Calculations on the decomposition of surface-bound CH<sub>3</sub>NHCCH<sub>2</sub> to surface-bound CH<sub>2</sub>CNHCH<sub>2</sub> and hydrogen adatom on Co(0001) with optB88-vdW//rev-vdW-DF2 (remark: not checked against measurements) yield a ΔE of reaction with adsorbates at infinite separation of 0.12 eV.
Calculations on the reaction SiH4(g) → SiH3* + H* (dissociative adsorption) at neighbouring atoms of two dimers in one row (bare Si and bare Si) on clean (001) surface of silicon with 2×1 periodicity (2.36 nm² surface cell) with HSE06-D3(BJ)//r2SCAN+rVV10 (remark: not checked against measurements; a state with two lone dangling bonds may have a lower, spin-polarized form) yield a reaction energy ΔE, separated reactants → product of -2.14 eV.
Calculations on the reaction IrH(PF3)4* + H* → Ir(PF3)4* + H2* on Ir(111) with r2SCAN+rVV10//rev-vdW-DF2 (remark: this method puts whole depositions too far uphill) yield a ΔE of reaction with adsorbates at infinite separation of -0.71 eV.
With RPBE//rev-vdW-DF2, we obtain for SiH<sub>3</sub>SiH<sub>2</sub>SiH<sub>2</sub>* → SiH<sub>3</sub>SiH<sub>2</sub>* + SiH<sub>2</sub>* on the Si-terminated (10-11) surface of hexagonal MoSi<sub>2</sub> (remark: not checked against measurements; a bond is so stretched that an adsorbate may be little more than its pieces) a ΔE of reaction with adsorbates at infinite separation of -0.43 eV.
With RPBE//rev-vdW-DF2, we obtain for the decomposition of surface-bound CH<sub>2</sub>CCH<sub>2</sub> to surface-bound CH<sub>2</sub>CCH and hydrogen adatom on Ru(0001) (remark: not checked against measurements) a ΔE of reaction with adsorbates at infinite separation of -0.44 eV.
Calculations on the reaction MoOCl3* + H2 → MoHOCl2* + HCl on amorphous HfO<sub>2</sub> (6.7 OH nm⁻²) with co-adsorbed MoOCl<sub>3</sub> and Cl from MoOCl<sub>4</sub> dissociation (1.19 nm² supercell) with ωB97M-V//r2SCAN+rVV10 (remark: not checked against measurements; one patch of a glass that a learned potential made; other bonds change too; the precursor's own reaction is doubtful; the reference surface relaxed to a lower form) yield an energy of the adsorbed products relative to the separated reactants of 0.51 eV, a reaction energy including product desorption, relative to the separated reactants of 0.78 eV and an energy of desorption of the volatile product of 0.27 eV.
Calculations on the decomposition of surface-bound CH<sub>3</sub>C(C)O to surface-bound CH<sub>2</sub>C(C)O and hydrogen adatom on Mo(321) with RPBE//rev-vdW-DF2 (remark: not checked against measurements) yield a ΔE of reaction with adsorbates at infinite separation of 0.05 eV.
With HSE06-D3(BJ)//r2SCAN+rVV10, we obtain for the reaction [C6H4N3]* + HfCp(NMe2)3 → NMe2* + [C6H4N3]Hf(C5H5)(NMe2)2 (HfCp(NMe2)3 = (cyclopentadienyl)tris(dimethylamido)hafnium) at a full inhibitor layer of benzotriazole (bound by benzotriazole + OH* → C6H4N3* + H2O; 2.1 per nm²) on amorphous SiO<sub>2</sub> with 4.1 OH/nm² (1.45 nm² supercell) (remark: not checked against measurements; one patch of a glass that a learned potential made; the slab has a lower form) an energy of the adsorbed products relative to the separated reactants of -1.51 eV.